| Formula | Symmetry | Theory | Result |
|---|---|---|---|
| strontium zinc silicide (Sr$_2$Zn$_6$Si$_3$) | P$\bar{6}$2m, #189 | DFT-r2SCAN | Bader partial charge averaged over Sr sites 1.36 e; Bader partial charge averaged over Zn sites -0.02 e; Bader partial charge averaged over Si sites -0.87 e |
| BaMg$_6$Zn$_6$ intermetallic | Immm, #71 | DFT-r2SCAN | Bader partial charge averaged over Ba sites 0.90 e; Bader partial charge averaged over Zn sites -1.32 e |
| SrScPt$_2$Al intermetallic | I$\bar{4}$m2, #119 | DFT-r2SCAN | Bader partial charge averaged over Sr sites 1.39 e; Bader partial charge averaged over Sc sites 1.57 e; Bader partial charge averaged over Pt sites -2.25 e; Bader partial charge averaged over Al sites 1.55 e |
| LaGaPoO6 | P-31c | DFT-r2SCAN | Bader partial charge averaged over La sites 2.31 e; Bader partial charge averaged over Ga sites 2.01 e; Bader partial charge averaged over Po sites 3.01 e; Bader partial charge averaged over O sites -1.22 e |
| La$_3$TiIn$_{12}$ intermetallic | P4/mmm, #123 | DFT-r2SCAN | Bader partial charge averaged over La sites 1.22 e; Bader partial charge averaged over Ti sites 1.01 e; Bader partial charge averaged over In sites -0.39 e |
| Y3PdAl2 | P4/mmm | DFT-r2SCAN | Bader partial charge averaged over Y sites 1.47 e; Bader partial charge averaged over Pd sites -1.75 e; Bader partial charge averaged over Al sites -1.32 e |
| Mg$_2$RuAl intermetallic | P4mm, #99 | DFT-r2SCAN | Bader partial charge averaged over Mg sites 1.26 e; Bader partial charge averaged over Ru sites -3.08 e; Bader partial charge averaged over Al sites 0.55 e |
| SnSiP | Cmcm, #63 | r²SCAN+rVV10 | Bader partial charge averaged over Sn sites 0.39 e; Bader partial charge averaged over Si sites 1.05 e; Bader partial charge averaged over P sites -1.44 e |
| double perovskite Cs$_2$BiCuCl$_6$ | Fm$\bar{3}$m, #225 | r²SCAN+rVV10 | Bader partial charge averaged over Cs sites 0.88 e; Bader partial charge averaged over Bi sites 1.65 e; Bader partial charge averaged over Cu sites 0.77 e; Bader partial charge averaged over Cl sites -0.70 e |
| CoP3O9 | P212121 | r²SCAN+U | Bader partial charge averaged over Co sites 1.94 e; Bader partial charge averaged over P sites 3.89 e; Bader partial charge averaged over O sites -1.51 e |
| YIn8 | I4/mmm | DFT-r2SCAN | Bader partial charge averaged over Y sites 1.51 e; Bader partial charge averaged over In sites -0.19 e |
| MgZn4Al | Immm | DFT-r2SCAN | Bader partial charge averaged over Mg sites 1.59 e; Bader partial charge averaged over Zn sites -0.57 e; Bader partial charge averaged over Al sites 0.69 e |